Simulation summary

Within HSE06, tetragonal MnZnS2 (I-42d) is found to have a formation energy of -1.08 eV/atom.
The (321) face of cubic TlCs3I4 (Im-3m) was studied in r²SCAN+rVV10 (remark: perhaps lowered by a distortion), where its E_surf equals 0.21 J m⁻².